Simulation summary

Q: What does r²SCAN give for B1 Sn3 Zr5 (P6₃/mcm, no. 193)?
A: The 4d orbital population per Zr atom (occupied states) is 3.1, the normalized first moment of the occupied Zr 4d projected density of states about E_F is -1.87 eV, the 5s orbital population per Sn atom (occupied states) is 1.3, the normalized first moment of the occupied Sn 5s projected density of states about E_F is -7.81 eV, the 5p orbital population per Sn atom (occupied states) is 3.0 and the normalized first moment of the occupied Sn 5p projected density of states about E_F is -2.60 eV.

Task: estimate the r²SCAN result for β-molybdenum digermanide.
Answer: average Bader charge of Mo 0.37 e and average Bader charge of Ge -0.19 e

Task: estimate the r²SCAN result for As1 Ba2 Ge3 Pt4 (P4̄m2, no. 115).
Answer: Drude plasma energy ħΩ_p 4.21 eV, rms band velocity at the Fermi level 5.50 ×10⁵ m/s, bulk resistivity × electron mean free path 16.2 ×10⁻¹⁶ Ω m², lowest free-carrier plasma energy 1.98 eV, highest plasma frequency ω_p in any direction 4.96 eV and resistivity–mean free path product along the best axis 11.4 ×10⁻¹⁶ Ω m²

Q: What does r2SCAN shifted to the HSE06 gap give for HfTaN3 (Pnma)?
A: The calculated absorption onset relative to the band gap is 0.33 eV, the direct absorption onset at α = 10 μm⁻¹ is 1.67 eV, the direct absorption coefficient at 589 nm is 19 per μm and the η_max of an ideal 0.5 μm thick solar cell (direct transitions only) is 13.7 %.

Q: What does r²SCAN give for Zn2Ga3 (C2/m)?
A: The Zn 3d contribution to N(E_F) in states per eV per Zn atom is 0.011, the Ga 4s contribution to N(E_F) in states per eV per Ga atom is 0.13 and the Ga 4p contribution to N(E_F) in states per eV per Ga atom is 0.28.

Q: What does r²SCAN give for Li3 Pr1 Sb2 (P3̄m1, no. 164)?
A: The volume-specific absorption cross-section σ_abs/V of a small sphere in H₂O (400–700 nm) is 12 μm²/μm³ and the volume-specific absorption cross-section σ_abs/V of a small sphere in H₂O (700–1350 nm) is 2.8 μm²/μm³.

Task: estimate the r²SCAN result for Ni2 Sc2 Si1 (C2/c, no. 15).
Answer: mean atomic volume 15.2 Å^3/atom

Q: What does r²SCAN give for Mo6 V1 W1 (P4/mmm, no. 123)?
A: The modulus of rigidity (G) is 125 GPa, the Young modulus is 325 GPa, the Poisson ratio (ν) is 0.30, the ρ is 10.9 g cm⁻³, the B is 270 GPa and the universal anisotropy factor A_U is 0.25.

Q: What does r²SCAN give for Ba2 Cu1 Pd2 (C2/c, no. 15)?
A: The mean Bader basin volume V_Bader of Ba is 27.1 Å3, the mean Bader basin volume V_Bader of Pd is 25.7 Å3 and the mean Bader basin volume V_Bader of Cu is 21.8 Å3.

Q: What does r²SCAN give for Ag2 Au1 Sb1 (I4/mmm, no. 139)?
A: The closest Ag–Ag contact distance is 2.96 Å and the Au–Sb nearest-neighbor distance is 2.96 Å.

Task: estimate the r²SCAN result for Ba4 O12 Ta2 Ti1 Zn1 (P4/mmm, no. 123).
Answer: ab-plane hole mass 0.57 m_e and effective mass of holes in the c direction 16 m_e

Task: estimate the r²SCAN result for CaAu2Al (Pnma).
Answer: Drude plasma energy ħΩ_p 3.88 eV, rms band velocity at the Fermi level 6.32 ×10⁵ m/s, bulk resistivity × electron mean free path 21.8 ×10⁻¹⁶ Ω m², lowest free-carrier plasma energy 2.91 eV, highest plasma frequency ω_p in any direction 4.87 eV and resistivity–mean free path product along the best axis 14.5 ×10⁻¹⁶ Ω m²

Q: What does r2SCAN+rVV10 give for Br8 Ca3 Ge1 (R3̄m, no. 166)?
A: The conduction-band effective mass parallel to the ab plane is 0.55 m_e and the conduction-band effective mass along c is 1.6 m_e.

Task: estimate the r2SCAN+rVV10 result for Br6 Ca1 I2 Pb3 (C2/m, no. 12).
Answer: mean Bader basin volume V_Bader of Ca 14.0 Å3, mean Bader basin volume V_Bader of Pb 25.9 Å3, mean Bader basin volume V_Bader of I 50.5 Å3 and mean Bader basin volume V_Bader of Br 41.7 Å3

Q: What does r²SCAN give for Ba1 Cd1 (Pm3̄m, no. 221)?
A: The 5p orbital population per Ba atom (occupied states) is 6.0, the normalized first moment of the occupied Ba 5p projected density of states about E_F is -14.25 eV, the 4d orbital population per Cd atom (occupied states) is 10 and the normalized first moment of the occupied Cd 4d projected density of states about E_F is -8.93 eV.

Task: estimate the r2SCAN+rVV10 result for C₁₂H₈INO₂ (Fdd2, no. 43).
Answer: energy above the convex hull 388 meV per atom, cohesive energy per atom 5.13 eV per atom, ρ 2.08 g cm⁻³ and DFT+SOC formation energy -0.003 eV per atom

Task: estimate the r²SCAN result for B4 Mn1 Sc1 (Pbam, no. 55).
Answer: enthalpy of formation -0.71 eV per atom

Task: estimate the r²SCAN result for Fr2NaAlF6 (R-3m).
Answer: electron effective mass 0.41 m_e

Task: estimate the r²SCAN result for O8 P2 Pa1 Rb2 (P3̄, no. 147).
Answer: Pa magnetic moment 0.81 μ_B

Task: estimate the r2SCAN+rVV10 result for AlPSe (P21/m).
Answer: mean atomic volume 25.0 Å^3/atom

Q: What does r²SCAN give for Fe3 Ta4 (I4/mmm, no. 139)?
A: The magnetization M is 0.58 μB/atom.

Q: What does r²SCAN give for La3Zn3Al (C2/m)?
A: The bulk modulus K is 48 GPa.

Task: estimate the r²SCAN result for Ga8 Mn4 Sc1 (I4/mmm, no. 139).
Answer: mean atomic volume 15.1 Å^3/atom

Q: What does r²SCAN give for CuInHfSe3 (P21/m)?
A: The Cu–Se nearest-neighbor distance is 2.43 Å, the Hf–Se nearest-neighbor distance is 2.61 Å and the In–Se nearest-neighbor distance is 3.28 Å.